Simulation summary

An O atom (neighbours Ga at 1.76 Å (which has 4 O), Ga at 1.79 Å (4 O)) in underdense amorphous InGaZnO4 of density 5.53 g/cm³ (undefected host, quenched structure no. 5, broadening width 1 eV, energies corrected to reproduce the experimental peak in ZnO) was studied in r2SCAN with a full core hole (remark: such values missed their lab check; a learned potential made the glass), where its onset of the O K-edge absorption (where the cross-section reaches 0.25 Mb) equals 531.40 eV, its centroid of the O K-edge absorption (over 528 to 548 eV) equals 538.41 eV, its peak energy of the O K-edge absorption (1st of 2 peaks) equals 534.6 eV and its peak energy of the O K-edge absorption (2nd of 2 peaks) equals 544.0 eV.